{"formula": "Ti5Si3 (pentatitanium trisilicide)", "sg": "#193", "case": "Br in an interstitial position (Br_i), most stable site, Br next to 6 Ti", "xc": "r2SCAN", "remark": "rough, from a coarse k-mesh", "relaxation volume [Å³]": 15.4}
{"formula": "Si3Ge (P-4m2) doped with manganese to 7.5×10²⁰ cm⁻³ (2.08% of the silicon sites)", "case": "ordered alloy, periodic array of neutral dopants, site beside 2 Si and 2 Ge, at the undoped r2SCAN lattice, site symmetry mm2, no spin-orbit coupling", "xc": "r2SCAN", "remark": "not checked against measurements; another form is close in energy, and other methods may prefer it; its carriers are neither clearly free nor bound; the valence band edge is ill-defined", "shift on doping of the fourth-lowest level into which the valence band edge splits (majority spin) [eV]": 0.580, "spectral weight of the fourth-lowest level into which the valence band edge splits (majority spin) [%]": 21}
{"formula": "wurtzite AlN", "sg": "P63mc", "case": "Ge on Al's site next to Si on Al's site, charge +1, spin 1/2, about Cs symmetry, nucleus: Al with 4 N at 1.88 to 1.90 Å, 3.16 Å from the atom with the most spin, mean of 2 alike", "xc": "r2SCAN on HSE06 geometries", "remark": "this charge is never the stable one", "net spin on the atom (in its Voronoi cell) [electrons]": 0.008}
{"formula": "TiCpCl3 adsorbed on Si-terminated C54-TiSi2(111) precovered with 5.1 I per nm²", "case": "1.36 nm² cell", "xc": "optB88-vdW//rev-vdW-DF2", "remark": "the same calculation in rev-vdW-DF2 missed its lab check on clean surfaces", "adsorption energy (negative if bound) [eV]": -0.75, "change in adsorption energy from the clean surface (positive if weaker) [eV]": -0.04}
{"formula": "α-cristobalite SiO2(101) with 4.9 single silanols per nm²", "case": "reaction O-Ta(NMe2)4* + N2H4 → O-Ta(NMe2)3(NHNH2)* + HNMe2 (co-reactant's ligand exchange; following O-H* + Ta(NMe2)5 → O-Ta(NMe2)4* + HNMe2; the grafted Ta is bonded to one O of the surface), 1.63 nm² cell", "xc": "r2SCAN+rVV10", "remark": "this method missed its lab check on barriers; a barrierless path may exist; a higher saddle may lie on the way; the saddle covers only a later part of the step; the saddle covers only part of the step", "reverse barrier (from the adsorbed products) [eV]": 0.10}
{"formula": "CH3OH on O-precovered Mo(110) (10.7 O/nm²)", "case": "1.12 nm² cell", "xc": "rev-vdW-DF2", "remark": "the layer has a lower arrangement that the search missed", "net Bader charge on the adsorbate [e]": 0.08, "work function change on adsorption [eV]": -0.93, "highest harmonic wavenumber of the adsorbate [cm-1]": 3486}
{"formula": "amorphous Ga-Zn mixed oxide with a molar Ga-to-Zn ratio of 1:5", "case": "O atom (bonded to 4 Zn at 1.96 to 2.13 Å), defect-free, quenched sample 4", "xc": "r2SCAN", "remark": "such values missed their lab check; a learned potential made the glass", "quadrupole coupling C_Q of ¹⁷O [MHz]": 2.20, "field-gradient asymmetry η": 0.83}
{"formula": "amorphous multicomponent oxide with In, Ga and Zn cations in a mole ratio of 1:2:1", "case": "Ga atom (neighbours O at 1.85, 1.88 and 1.93 Å; nearest metal Ga at 3.09 Å; 1.75 Å from the defect) with the most spin in its sphere at an O vacancy holding one H (charge 0; as H on metal; the missing O was bonded to 1 In, 2 Ga and 1 Zn; nearest metals Ga at 1.8 Å, In at 1.9 Å, Zn at 2.6 Å, Ga at 2.6 Å and In at 3.6 Å)", "xc": "LAK on r2SCAN geometries", "remark": "not checked against measurements; a learned potential made the glass; the isotropic part lacks core polarization; this form is never the stable one in HSE06", "isotropic ⁶⁹Ga hyperfine coupling [MHz]": 1746, "principal ⁶⁹Ga hyperfine value (smallest in size) [MHz]": 1682, "principal ⁶⁹Ga hyperfine value (middle in size) [MHz]": 1686, "principal ⁶⁹Ga hyperfine value (largest in size) [MHz]": 1869}
{"formula": "amorphous multicomponent oxide with In, Ga and Zn cations in a mole ratio of 3:2:1", "case": "Ga atom (bonded to 4 O at 1.83 to 1.95 Å), defect-free, quenched sample 8", "xc": "HSE06 on r2SCAN geometries", "remark": "such values missed their lab check; a learned potential made the glass", "quadrupole coupling C_Q of ⁷¹Ga [MHz]": 24.7}
{"formula": "interstitial H near the interface of orthorhombic HfO2(100) on amorphous SiO2", "case": "0.9 Å into the amorphous SiO2 from interface 1, bonded to 1 O at charge +1, bonded to 1 Si at charge -1", "xc": "HSE06", "remark": "one site in one model; a metastable level; the H stays a proton, with its electrons on the stack's own atoms; this method missed its lab check", "transition level above valence band of orthorhombic HfO2 (+1/0) [eV]": 5.77, "transition level below conduction band of orthorhombic HfO2 (+1/0) [eV]": 0.26, "transition level above valence band of amorphous SiO2 (+1/0) [eV]": 6.32, "transition level below conduction band of amorphous SiO2 (+1/0) [eV]": 1.15, "transition level above valence band of orthorhombic HfO2 (0/-1) [eV]": 2.25, "transition level below conduction band of orthorhombic HfO2 (0/-1) [eV]": 3.78}
{"formula": "bare Ge(100), with buckled dimers (p(2×2))", "case": "C atom (bonded to 3 H and C; one of 3 alike) of intact adsorbed dicobalt hexacarbonyl tert-butylacetylene, coverage 0.78 per nm²", "xc": "r2SCAN+rVV10", "remark": "partly dissociated, with a bond stretched by over 18%", "bond length C-H [Å]": 1.09, "bond length C-C [Å]": 1.53, "height above the adsorbate-free surface's top heavy atom [Å]": 2.0}
{"formula": "Si0.5Ge0.5(100)-(2×1), with one Cl on each dimer atom", "case": "C atom (in C6H16NSi; bonded to H, N and 2 C; one of 2 alike) of reacted SiH3(NiPr2) (split into C6H16ClNSi (with Cl from the slab, with no bond to the surface) and H (on Ge)), coverage 0.82 per nm²", "xc": "PBEsol ΔSCF on r2SCAN+rVV10 geometries", "remark": "not checked against measurements; one random arrangement of the alloy; other products may be lower", "core-level C 1s binding-energy shift (relative to C bonded to H, N and 2 C in gaseous SiH3(NiPr2)) [eV]": -0.43}
{"formula": "gaseous AsH2(CF3)", "case": "name: (trifluoromethyl)arsine", "xc": "binary-encounter-Bethe (BEB) theory on Hartree-Fock orbitals with an ωB97M-V threshold", "remark": "this method missed its lab check", "peak total electron-impact ionization cross section [Å²]": 8.07}
{"formula": "monoclinic zirconium(IV) oxide", "case": "In on the Zr site (In_Zr), charge +1, spin 1, about C1 symmetry, nucleus: O with 1 In at 2.08 Å and 2 Zr at 2.08 to 2.12 Å, 2.78 Å from the atom with the most spin", "xc": "HSE06", "remark": "a lower, rearranged state exists", "principal ¹⁷O hyperfine value (smallest in size) [MHz]": -0.12, "principal ¹⁷O hyperfine value (middle in size) [MHz]": -6.17, "principal ¹⁷O hyperfine value (largest in size) [MHz]": -11.7, "core-polarization part of the isotropic ¹⁷O hyperfine coupling [MHz]": 4.74}
{"formula": "zinc-blende gallium monophosphide", "sg": "#216", "case": "N–H complex (N_P–H_i), charge 0, spin 1/2, about C3v symmetry, nucleus: P with 4 Ga at 2.35 to 2.36 Å, 5.81 Å from the atom with the most spin, mean of 3 alike", "xc": "HSE06", "remark": "the isotropic part lacks core polarization", "principal ³¹P hyperfine value (smallest in size) [MHz]": 49.6, "principal ³¹P hyperfine value (middle in size) [MHz]": 50.5, "principal ³¹P hyperfine value (largest in size) [MHz]": 67.4}
{"formula": "B out-diffusion at the stepped Ir(211) surface", "case": "1.4 B atoms/nm², from its most stable site up to 2.15 Å deep to that on the surface", "xc": "r2SCAN+rVV10 + harmonic transition-state theory on rescaled rev-vdW-DF2 geometries and vibrations", "remark": "not checked against measurements; the saddle leads to a state with a displaced host atom", "log10 of the rate constant in s⁻¹ (200 °C)": 7.1, "log10 of the rate constant in s⁻¹ (300 °C)": 8.2, "log10 of the rate constant in s⁻¹ (400 °C)": 8.9}
{"formula": "Mg3CdTe4", "sg": "P-43m", "case": "Nb on Cd's site, an ordered alloy", "xc": "DD-RSH-CAM", "distance from the Nb atom to its nearest neighbour, Te (charge +2) [Å]": 2.67, "displacement of the Nb atom from the lattice site (charge +2) [Å]": 0.01, "distance from the Nb atom to its nearest neighbour, Te (charge +1) [Å]": 2.77, "displacement of the Nb atom from the lattice site (charge +1) [Å]": 0.01, "distance from the Nb atom to its nearest neighbour, Te (charge 0) [Å]": 2.83, "displacement of the Nb atom from the lattice site (charge 0) [Å]": 0.16}
{"formula": "pristine (100) facet of Cu", "case": "ordered monolayer of the carboxylic acid C7HF5O2 (R-COOH → RCOO* + ½ H2, R = pentafluorophenyl), 2.63 molecules per nm², 1 per cell", "xc": "optB88-vdW on rev-vdW-DF2 geometries", "remark": "not checked against measurements", "reaction energy per molecule (from the uncoated surface and the gas, negative if favourable) [eV]": -1.64}
{"formula": "near-interface Si dangling bond with three O back-bonds at SiO2/Si-strained Si0.75Ge0.25(001)", "case": "3.6 Å into the amorphous SiO2 from interface 2, total charge +1, reaction: Si-H → bare Si + H on a nearby anion", "xc": "r2SCAN + transition-state theory with a kT/h prefactor", "remark": "one path at one site in one model; a carrier stays in the bands, so the reacting atoms have another charge; the same calculation in HSE06 missed its lab check", "log10 of the zero-point-corrected forward rate per second (at 125 °C)": -33.2, "log10 of the zero-point-corrected forward rate per second (at 400 °C)": -14.1, "log10 of the zero-point-corrected reverse rate per second (at 125 °C)": 0.9, "log10 of the zero-point-corrected reverse rate per second (at 400 °C)": 6.1}
{"formula": "a shorted capacitor of wurtzite Al0.86Sc0.14N (0001) between Ta(111) electrodes", "case": "8 cation planes thick, ordered alloy with zigzag chains of the rarer cation, bcc Ta strained to fit the film, abrupt single-domain model", "xc": "RPBE on r2SCAN+rVV10 geometries", "remark": "not checked against measurements; an electrode reconstructed", "out-of-plane electric field in the film (negative if it opposes the polarization) [MV/cm]": -0.4}
{"formula": "BN (boron nitride)", "sg": "#186", "case": "wurtzite structure, in shear on (0001) along [1-100], other stresses relaxed", "xc": "PBEsol", "remark": "past the first instability in r2SCAN", "true shear stress (at 28% shear strain) [GPa]": 70.5, "true shear stress (at 29.8% shear strain) [GPa]": 71.3}
{"formula": "clean β-Mo2N (001) surface", "case": "ordered monolayer of the thiol C4H10S (R-SH → RS* + ½ H2, R = butyl), 3.69 molecules per nm², 2 per cell", "xc": "r2SCAN+rVV10 on rev-vdW-DF2 geometries", "remark": "this kind of calculation missed its lab check; r2SCAN+rVV10's magnetism here may be an artefact; such changes were mostly too negative", "change in work function on coating [eV]": -1.29}
{"formula": "reaction SiH2Cl2* → SiH2Cl* + Cl* on Si-terminated IrSi(011) (axes b < a < c) precovered with 8.9 Cl per nm²", "case": "1.57 nm² cell", "xc": "harmonic transition-state theory on RPBE//rev-vdW-DF2", "remark": "the layer rearranges into a higher form than its reference, and a lower one may exist; the reactant is unbound in this method, so this means little", "log10 of the forward rate constant in s⁻¹ (200 °C)": -10.1, "log10 of the forward rate constant in s⁻¹ (300 °C)": -6.4, "log10 of the forward rate constant in s⁻¹ (400 °C)": -3.8}
{"formula": "amorphous In-Ga-Zn oxide (In:Ga:Zn = 1:1:2)", "case": "Zn atom (bonded to 4 O; 3.94 Å from the defect) at interstitial H (charge -1; as H on metal; nearest metals Ga at 1.6 Å, In at 2.2 Å, Zn at 2.6 Å, Zn at 2.7 Å and Ga at 3.6 Å)", "xc": "LAK on r2SCAN geometries", "remark": "such values missed their lab check; a learned potential made the glass; usually not the lowest form at this charge; includes a lasting rearrangement of the glass", "quadrupole coupling C_Q of ⁶⁷Zn [MHz]": -19.1}